Task: estimate the transition-state theory on RPBE//r²SCAN+rVV10 result for the reaction SiHCl3(g) → SiHCl2* + Cl* (dissociative adsorption; the two halves go to the two atoms of one dimer) at whichever two nearby dimer atoms give the lowest path (bare Si and bare Si) on clean Si(001) 2×1 (periodic surface cell, 2.36 nm²) (remark: r2SCAN+rVV10 missed its lab check on barriers; a barrierless path may exist).
Answer: lg(r/s⁻¹) per free surface site, gas → TS, 1 Torr, 400 °C -2.5, lg(r/s⁻¹) per free surface site, gas → TS, 1 Torr, 600 °C -1.6, lg(r/s⁻¹) per free surface site, gas → TS, 1 Torr, 800 °C -1.0 and lg(r/s⁻¹) per free surface site, gas → TS, 1 Torr, 1000 °C -0.6